Computed values

Formula	Symmetry	System	Method	Remark	Result
CrFe2Rh3(010) surface	Cmmm, orthorhombic	11.2 Å slab	DFT (PBEsol)	doubtful	density of states within about 0.2 eV of the Fermi energy 1.246 states/eV per atom; degree of spin polarisation around EF 9.84 %; maximum site-projected spin moment 3.085 Bohr magnetons
CaMg2Cu4(100) surface	I4/mcm, tetragonal	7.7 Å slab	DFT (PBEsol)	doubtful	density of states within about 0.2 eV of the Fermi energy 0.353 states/eV per atom
Ag2TcI6	R-3, rhombohedral	two-dimensional crystal, 2-layer	rVV10	doubtful: the average over energy may be far from the value at the Fermi level itself, and can even change the other way	density of states within about 0.2 eV of the Fermi energy 1.042 states/eV per atom
Pd4AuIn	C2/m	(010) surface, 7.8 Å film	hybrid DFT (HSE06)	doubtful	density of states within about 0.2 eV of the Fermi energy 0.338 states/eV per atom
CaLa4Zn5	P4/mmm	(110) surface, 7.8 Å film	r2SCAN+SOC	-	density of states within about 0.2 eV of the Fermi energy 0.859 states/eV per atom
Sc3Au2Cu(110) surface	P4/mmm, tetragonal	4.7 Å slab	HSE12s	-	density of states within about 0.2 eV of the Fermi energy 0.645 states/eV per atom
Sr2MgPt2Sn3(010) surface	Cm, monoclinic	11.1 Å slab	DFT (PBEsol)	-	density of states within about 0.2 eV of the Fermi energy 0.461 states/eV per atom
La2Rh2Pd(100) surface	P4/mbm, tetragonal	11.0 Å slab	hybrid DFT (HSE06)	-	density of states within about 0.2 eV of the Fermi energy 0.319 states/eV per atom
Ta4VGe3(101) surface	I4/mcm, tetragonal	11.1 Å slab	r2SCAN+SOC	-	density of states within about 0.2 eV of the Fermi energy 0.479 states/eV per atom
Ti6TaIn5(010) surface	Cmmm, orthorhombic	6.6 Å slab	DFT (r2SCAN)	-	density of states within about 0.2 eV of the Fermi energy 1.422 states/eV per atom
TaNb2VN4	P-6m2	(11-20) surface, 7.2 Å film	DFT (r2SCAN)	doubtful	density of states within about 0.2 eV of the Fermi energy 0.244 states/eV per atom; degree of spin polarisation around EF 13.04 %; maximum site-projected spin moment 1.336 Bohr magnetons
AuAg8	-	(110)-oriented film, ~12 Å thick ({100} of the parent cubic lattice), outermost Ag replaced by Cd	DFT (PBEsol)	-	density of states within about 0.2 eV of the Fermi energy 0.310 states/eV per atom
Ti2Rh(001) surface	I4/mmm, tetragonal	9.7 Å slab	DFT (r2SCAN)	-	density of states within about 0.2 eV of the Fermi energy 1.393 states/eV per atom
Ta2NbSi2(100) surface	P4/mbm, tetragonal	10.0 Å slab	DFT (LDA)	-	density of states within about 0.2 eV of the Fermi energy 0.645 states/eV per atom
Ta4In(001) surface	I4/m, tetragonal	3.5 Å slab	DFT (r2SCAN)	doubtful	density of states within about 0.2 eV of the Fermi energy 0.861 states/eV per atom
Rh5In6(001) surface	Immm, orthorhombic	6.8 Å slab	r2SCAN+SOC	-	density of states within about 0.2 eV of the Fermi energy 0.446 states/eV per atom